Computed values

r2SCAN gives NaGaSe₂O₈ (C2/m, No. 12) a softest optical mode frequency at q = 0 (negative if unstable) of 83.95 cm^-1, a direction-averaged optical dielectric constant of 2.888 and a long-wavelength index of refraction (isotropic average) of 1.700.

LDA predicts that BeZnSi₂As₄ (I-42m, No. 121) has a calculated minimum direct energy gap of 0.564 eV.

SCAN gives Na₂BaSiTe₄ (I-42m, No. 121) an effective mass of electrons of 0.38 mₑ.

PBEsol gives BaAg4Sb2 (R-3m) a DOS near EF (about ±0.2 eV) of 0.184 states/eV per atom, a single-crystal elastic constant C11 of 122.5 GPa, a single-crystal elastic constant C12 of 55.33 GPa, a single-crystal elastic constant C13 of 32.25 GPa, a single-crystal elastic constant C33 of 87.08 GPa and a single-crystal elastic constant C44 of 4.11 GPa.

MS-PBEl gives ScTi₂Nb₃Mo₃Ga₃ (Cmm2, No. 35) a heat of formation of -0.32 eV/atom.

r2SCAN predicts that CaLaNiCu (Amm2, No. 38) (remark: without LO-TO splitting) has a highest phonon wavenumber at q = 0 (without LO–TO splitting) of 178 cm^-1.

AK13 gives pseudocubic Si₃P₄ (P-43m, No. 215) a calculated minimum direct energy gap of 1.301 eV.

r2SCAN predicts that K₂CdF₆ (Fm-3m, No. 225) (remark: doubtful: a missing or small moment may come from starting with too little spin, or none) has a DOS near EF (about ±0.2 eV) of 0.870 states/eV per atom.

r2SCAN predicts that Lu4C3 (I-43d) (on the lattice of Sc4C3) (remark: without LO-TO splitting) has a highest phonon wavenumber at q = 0 (without LO–TO splitting) of 628 cm^-1.

SCAN0 gives half-Heusler ZrCoAs a mean atomic volume of 15.8 Å3/atom.

PBEsol predicts that Rb2BaThS4 (P2/m) has a heat of formation of -1.81 eV/atom.

r2SCAN predicts that TlNaCdSnS₄ (I-4, No. 82) has a softest optical mode frequency at q = 0 (negative if unstable) of 40.92 cm^-1.